formula & system & theory & result \\
\hline
third saddle point along the reaction path for In–P bond rupture by HF in water-solvated In(OH)2(H2O)-PH2 (cluster model for InP) & 1 further explicit water, etchant at 1 mol/L, a path on which the metal first binds the new group; at this point: In-P breaks & B3LYP-D4/C-PCM & In-P distance (bond to the leaving group) 3.595 Å; magnitude of the imaginary frequency 42 cm-1 \\
first activated complex formed as HCl splits the indium–phosphorus bond of In(OH)2(H2O)-PH2 (a cluster mimicking InP) in aqueous solution & 3 further explicit waters, etchant at 1 mol/L, its parts already together, a path on which the metal first binds the new group; at this point: In-Cl forms and In-O breaks & B3LYP-D4/C-PCM & In-P distance (bond to the leaving group) 2.502 Å; magnitude of the imaginary frequency 42 cm-1; In-Cl distance (forming bond) 3.128 Å; angle between the forming bond and the bond to the leaving group 90 degrees \\
first transition state (TS1) in the aqueous reaction of H2O with In(OH)2(H2O)-PH2 (InP model cluster, In-P bond cleavage) & no further explicit waters, etchant at 1 mol/L, hydrolysis; at this point: 2 H transfers & B3LYP-D4/C-PCM & In-P distance (bond to the leaving group) 2.545 Å; magnitude of the imaginary frequency 1278 cm-1 \\